Simulation summary

We ran LAK with a full core hole on r2SCAN geometries on an O atom (of a hydroxyl; neighbours Zn at 1.96 Å (which has 4 O), Zn at 1.96 Å (4 O), Zn at 2.19 Å (5 O); H at 0.978 Å; 0.98 Å from the defect) at interstitial H (charge +1; as a hydroxyl; nearest metals Zn at 2.4 Å, Zn at 2.5 Å, Zn at 2.5 Å, In at 2.6 Å and In at 3.0 Å) in non-crystalline In–Ga–Zn oxide with [In]:[Ga]:[Zn] = 2:1:2 (remark: such values missed their lab check; a learned potential made the glass; includes a lasting rearrangement of the glass) and found that its E_onset(with defect) − E_onset(without defect) for the same atom's O K-edge absorption is 1.80 eV and its O K-edge XAS spectral centroid relative to that of the same atom in the absence of the defect is 1.00 eV. We ran HISS on a V_N–F pair near the Al2O3/Al0.25Ga0.75N(0001) heterointerface (at a depth of 4.0 Å in Al0.25Ga0.75N, measured from interface 1 between its Ga face (0001) and Al2O3) (remark: one site in one model; the same calculation in HSE06 missed its lab check) and found that its ε(+2/0) − E_VBM, Al0.25Ga0.75N is 2.98 eV. When an O atom (bonded to 4 In; 2.89 Å from the defect) at interstitial H (charge -1; as H on metal; nearest metals In at 1.7 Å, In at 2.5 Å, In at 3.1 Å, In at 3.3 Å and In at 3.4 Å) in a-InZnO (In:Zn = 5:1) is calculated with LAK on r2SCAN geometries (remark: such values missed their lab check; a learned potential made the glass; usually not the lowest form at this charge; includes a lasting rearrangement of the glass), the nuclear quadrupole coupling constant C_Q of ¹⁷O is 3.40 MHz. We ran HSE06 on a Bi substitutional on Y (BiY) in rhombohedral yttrium oxyfluoride (#166) (remark: a charge may not be stable) and found that its zero-phonon line energy E_ZPL for capture of an electron by the defect with charge +1 is 5.35 eV, its relaxation energy E_rel (electron capture, initial charge +1) is 1.21 eV, its mean phonon energy ħω for electron capture at q = +1 is 64 meV, its lower bound to the Huang-Rhys S factor for electron capture at a centre in charge state +1 is 18.9, its classical ΔE_b for nonradiative electron capture at charge +1 is 3.55 eV and its vertical emission energy for radiative electron capture by the +1 state is 4.14 eV. When Cr on Al's site in wurtzite AlN (P63mc) (charge -1, spin 2, about C3v symmetry, nucleus: N with 4 Al at 1.87 to 1.90 Å, 4.8 Å from the atom with the most spin, mean of 6 alike) is calculated with PBEsol on HSE06 geometries, the isotropic hyperfine parameter A_iso of ¹⁴N is 0.62 MHz, the dipolar hyperfine coupling T of ¹⁴N (A∥ = A_iso + 2T) is 0.09 MHz, the C_Q(¹⁴N) is -0.30 MHz and the integrated spin magnetization in the atom's Voronoi volume is 0.005 electrons. We ran harmonic transition-state theory on RPBE//rev-vdW-DF2 on the formation of SiCl3* and Cl* from SiCl4* on the Ni/Si-terminated NiSi(111) slab with CH2CHCH2 preadsorbed at a surface density of 1.7 nm⁻² (in-plane cell area 1.16 nm²) (remark: DFT didn't follow the whole path; may be too fast, as any rise to the separated fragments isn't counted; the reactant is unbound in this method, so this means little) and found that its log10(k_f/s⁻¹) at 200 °C is 3.5, its log10(k_f/s⁻¹) at 300 °C is 5.0 and its log10(k_f/s⁻¹) at 400 °C is 6.1. We ran B3LYP-D4/C-PCM with no outer waters on [In(H2PO4)3(H2O)3] in water (octahedral, singlet, ligand bound by 3 phosphoryl O, protonated at phosphoryl O ×6; ligand, in any protonation state: phosphate) and found that its shortest In–O bond length to the ligand's phosphoryl O atoms is 2.127 Å, its d_max(In–O_phosphoryl) is 2.150 Å, its shortest In–OH2 bond length is 2.223 Å and its maximum In–O distance to coordinated water is 2.260 Å. We ran ωB97X-D3(BJ) on gaseous W(CH3CH2O)Br4 and found that its permanent electric dipole moment (μ) is 4.63 D. When gaseous AgC6H14PSSe, the monomer of Ag4(C6H14PSSe)4 (C6H14PSSe has SMILES CC(C)P(=S)([Se-])C(C)C) (from the crystal with space group P21/c, Z = 4 per primitive cell, ordered model of the disordered structure) is calculated with rev-vdW-DF2, the net dipole moment is 1.27 D. We ran r2SCAN on a free-standing 0.64 nm thick (11-20) film of Al3Ir (P63/mmc) (3 atomic layers) and found that its relaxed interlayer spacing d_1,2 (layers numbered from the top) is 2.147 Å and its relaxed interlayer spacing d_2,3 (layers numbered from the top) is 2.147 Å. When the reaction MeOH → OMe* + H* (dissociative adsorption) on unpassivated TiN(100) surface (A = 1.16 nm² per surface cell) is calculated with rev-vdW-DF2//r2SCAN+rVV10 (remark: r2SCAN+rVV10 missed its lab check on barriers; its electronic state is in doubt), the activation barrier relative to the adsorbed state is 0.39 eV, the TS energy vs. separated reactants is -0.34 eV and the activation energy for the back reaction is 0.29 eV. We ran r2SCAN+rVV10 on the reaction O-SiHCl2* + H2 → O-SiH2Cl* + HCl (co-reactant's ligand exchange; following O-H* + SiHCl3 → O-SiHCl2* + HCl; the grafted Si is bonded to one O of the surface) on α-cristobalite SiO2(101) with 4.9 single silanols per nm² (1.63 nm² cell) (remark: charges from the smooth valence density) and found that its Bader partial charge q of the Si reaction center in the transition state is 2.88 e and its Bader partial charge q of the Cl reaction center in the transition state is -0.68 e. When the reaction Ru(C6H6)(chd)* → Ru(cyclo[CH2CHCHCHCHCH])(C6H6)* + H* on Al-terminated RuAl(100) precovered with 4.3 C2H5 per nm² (1.61 nm² cell, chd: 1,3-cyclohexadiene) is calculated with RPBE//rev-vdW-DF2, the E_TS − E(gas-phase reactant) is 2.60 eV and the TS energy shift, covered minus clean surface, gas-referenced is 1.26 eV. When a Re substitutional on Al (ReAl) in α-alumina (#167) (total magnetic moment 2 μB for q = 0 and 1 μB for q = -1) is calculated with r2SCAN (remark: a lower electronic state was found; such energies were too low in their lab check), the vertical luminescence energy for conduction-band electron capture, initial defect charge 0 is 0.72 eV, the vertical optical ionization energy, electron to the conduction band, initial charge state -1 is 3.00 eV, the vertical emission energy for radiative hole capture at charge state -1 is 4.15 eV and the vertical excitation energy from the VBM to the defect level, initial charge state 0 is 6.43 eV. We ran HSE06 on In on Hf's site next to Ti on Hf's site in monoclinic HfO2 (P21/c) (charge 0, spin 1/2, about C1 symmetry, nucleus: In with 7 O at 2.10 to 2.40 Å, part of the defect, 2.34 Å from the atom with the most spin) (remark: a lower, rearranged state exists; the isotropic part lacks core polarization) and found that its isotropic part of the ¹¹⁵In hyperfine interaction is -36.3 MHz and its anisotropic ¹¹⁵In hyperfine interaction constant b (A∥ = a + 2b) is -0.95 MHz. We ran harmonic transition-state theory on optB88-vdW//rev-vdW-DF2 on HCOOH(ads) → COOH(ads) + H(ads) on Rh(211) with 1.7 nm⁻² of preadsorbed hexafluoroacetylacetonate (1.78 nm² cell, hfac: hexafluoroacetylacetonate) (remark: the same calculation in rev-vdW-DF2 missed its lab check on clean surfaces' barriers; the layer has a lower arrangement that the search missed; the search may have missed a lower arrangement of the layer; the saddle is mainly another motion than the bond's breaking) and found that its log10(k_f/s⁻¹) at 200 °C is 7.7, its log10(k_f/s⁻¹) at 300 °C is 8.6, its log10(k_f/s⁻¹) at 400 °C is 9.2 and its log10 of the backward rate constant in site⁻¹ s⁻¹ at 300 °C and unit coverages is 3.0. We ran G0W0@ωB97X-D3(BJ)//ωB97X-D3(BJ) on gaseous IrI2 (name: iridium diiodide) (remark: not checked against measurements) and found that its binding energy of occupied level 13 counted down from the HOMO, degenerate levels counted once is 13.8 eV, its binding energy of occupied level 14 counted down from the HOMO, degenerate levels counted once is 20.9 eV, its binding energy of occupied level 15 counted down from the HOMO, degenerate levels counted once is 21.4 eV and its binding energy of occupied level 16 counted down from the HOMO, degenerate levels counted once is 21.8 eV. We ran harmonic transition-state theory on rev-vdW-DF2 on AlH(CH3)2* dissociating to Al(CH3)2* + H* on Al/Ni-terminated NiAl(110) at 3.0 Me-amd/nm² (1.64 nm² cell, Me-amd: N,N'-dimethylacetamidinate) (remark: this method missed its lab check on clean surfaces' barriers) and found that its log10(k_f/s⁻¹) at 200 °C is 12.9, its log10(k_f/s⁻¹) at 300 °C is 12.9, its log10(k_f/s⁻¹) at 400 °C is 12.9, its log10 of the backward rate constant in site⁻¹ s⁻¹ at 300 °C and unit coverages is 8.1 and its log10 of the reactive sticking probability at 300 °C, assuming no blocking by the layer is 0.0. We ran ωB97X-D3(BJ) on the first-order saddle point on the gas-phase ligand-exchange pathway from Pt(CH3)2F4 + Al(CH3)3 to Pt(CH3)3F3 + Al(CH3)2F (singlet pathway) and found that its r_Al–F (forming bond) is 1.82 Å and its MBO of the forming Al–F bond is 0.57. We ran RPBE on tungsten disilicide (WSi2) (#139) (C11b phase, under uniaxial tensile stress along [111]) (remark: past the first instability in r2SCAN) and found that its true tensile stress at 12.5% strain is 33.9 GPa, its true tensile stress at 15% strain is 36.0 GPa, its true tensile stress at 17.5% strain is 36.9 GPa and its true tensile stress at 20% strain is 35.6 GPa. We ran PBEsol on the band of the Si-N stretch of NH2 bonded to Hf and Si (3 modes per cell) at the reacting site after the step N-H* + HfI4 → N-HfI3* + HI on (0001) face of beta-Si3N4 carrying 6.0 NH2 sites and 6.0 NH sites per nm² (in-plane cell area of 1.5 nm²) (remark: not checked against measurements; the product may have lower forms; rough, from few k-points) and found that its IR intensity per cell summed over both in-plane directions is 640 km/mol. When a Be substitutional on Ga (BeGa) in ordered Ga0.875Al0.125As (#216) (chemically ordered alloy, 4a site, 4 As neighbors, mean bond length 2.46 Å) is calculated with HSE06 (remark: not checked against measurements), the highest stable charge state is 0.00 e and the lower limit of the stable charge states is -1 e. When N substituting for C at the Si core of a 30° Shockley partial in silicon carbide (SiC) (#216) (Burgers vector 1/6⟨112⟩, line along ⟨110⟩, glide plane (111), core structure: glide set, with its core atoms paired along the line, one defect per 12.3 Å of line) is calculated with HSE06 on r2SCAN geometries (remark: the same calculation in r2SCAN missed its lab check in Si), the E_b to the dislocation (E_b > 0 attractive), E_F − E_VBM = 0.77 eV is 0.28 eV and the E_b to the dislocation (E_b > 0 attractive), E_F − E_VBM = 2.23 eV is 0.28 eV. We ran HSE06 on r2SCAN geometries on an O atom (bonded to 1 In and 2 Ga; to 1 In and 3 Ga without the defect; 2.69 Å from the defect) at an O vacancy holding one H (charge +1; as H on metal; the missing O was bonded to 3 Ga; nearest metals Ga at 2.0 Å, Ga at 2.1 Å, Ga at 2.2 Å, In at 3.5 Å and In at 3.7 Å) in a-InGaO (In:Ga = 1:5) (remark: such values missed their lab check; a learned potential made the glass) and found that its nuclear quadrupole coupling constant C_Q of ¹⁷O is 5.88 MHz. We ran DD-PBE0 on HSE06 geometries on a Rh substitutional on Zn (RhZn) in wurtzite zinc oxide (charge +2, spin 1/2, about Cs symmetry, nucleus: Zn with 4 O at 1.92 to 2.09 Å, 3.0 Å from the atom with the most spin, mean of 2 alike) (remark: the isotropic part lacks core polarization) and found that its isotropic part of the zinc-67 hyperfine coupling is -2.04 MHz and its b(⁶⁷Zn) (hyperfine convention A∥ = a + 2b) is 0.14 MHz. When an O atom (bonded to 3 Ga; 3.19 Å from the defect) at an O vacancy (charge 0; the missing O was bonded to 3 Ga; nearest metals Ga at 2.1 Å, Ga at 2.1 Å, Ga at 2.3 Å, Ga at 3.0 Å and Ga at 3.2 Å) in amorphous Ga2O3 is calculated with r2SCAN (remark: not checked against measurements; a learned potential made the glass; with the core hole its sign may differ), the O 1s XPS binding energy shift (initial-state approximation) referenced to the mean of all O sites in the defect-free film is 0.61 eV and the initial-state O 1s core-level binding energy shift relative to the same atom in the defect-free structure is 0.12 eV. We ran PBE0-D3(BJ)//ωB97X-D3(BJ) on the gas-phase dissociative ionization e⁻ + GaH2(hmds) → GaH(hmds)⁺ + H + 2 e⁻ (hmds: bis(trimethylsilyl)amido) (remark: not checked against measurements) and found that its thermochemical reaction threshold ΔE(0 K) is 9.06 eV. When Sb on Ge's site at the 90° Shockley partial in Ge (Fd-3m) (Burgers vector 1/6⟨112⟩, line along ⟨110⟩, glide plane (111), core structure: glide set, with the single-period reconstruction, one defect per 16.1 Å of line) is calculated with dielectric-dependent r2SCAN hybrid on r2SCAN geometries (remark: the same calculation in r2SCAN missed its lab check in Si; an electronic state is unsure), the dislocation binding energy with the Fermi level at the middle of the band gap, positive if attractive, defect charge +1 in the bulk and -1 at the dislocation core is 0.36 eV. When the second transition state in the aqueous oxidation of the Si-Ge bond of Si(OH)F2-GeH3 (a cluster model of SiGe) by peracetic acid (3 further explicit waters, etchant at 1 mol/L, multistep oxidation; at this point: Ge-O forms, Si-Ge breaks and O-O breaks) is calculated with B3LYP-D4/C-PCM, the r(Si–Ge_leaving) is 2.486 Å and the imaginary frequency (absolute value) is 458 cm-1. We ran PBEsol on the band of the Ru-C stretch of CH bonded to two C and Ru (mixed with the skeletal bend at CH bonded to two C and Ru; one mode per cell) at the reacting site after the step Si-H* + Ru(EtCp)(dmpd) → Si-Ru(EtCp)* + Hdmpd (dmpd = 2,4-dimethylpentadienyl) on H-terminated Si(100)-(2×1) (one H per dimer atom) (in-plane cell area of 1.2 nm²) (remark: not checked against measurements; the product may have lower forms; rough, from few k-points) and found that its IR intensity per cell summed over both in-plane directions is 30 km/mol. We ran r2SCAN on zirconia (ZrO2) (#137) (tetragonal polymorph, stretched along [110] under uniaxial stress) (remark: past the first instability in r2SCAN) and found that its transverse strain along [001] at 35% tensile strain is 8.9 %, its transverse strain along [001] at 37.5% tensile strain is 10.2 %, its transverse strain along [001] at 40% tensile strain is 11.5 %, its transverse strain along [001] at 42.5% tensile strain is 12.6 %, its transverse strain along [001] at 45% tensile strain is 13.8 % and its transverse strain along [001] at 47.5% tensile strain is 14.1 %. We ran RPBE//rev-vdW-DF2 on SiH3N(CH3)2 adsorbed on Si-terminated CoSi2(111) precovered with 3.4 acac per nm² (1.49 nm² cell, acac: acetylacetonate) (remark: the same calculation in rev-vdW-DF2 missed its lab check on clean surfaces; the surface itself rearranges; the layer rearranges into a lower form than its reference; an adsorbed state may be short-lived; it may split as it lands; the layer has a lower arrangement that the search missed; the clean surface's cell may differ in width; it binds differently on the clean surface) and found that its adsorption energy penalty vs. the clean surface (positive = weaker binding) is 0.09 eV.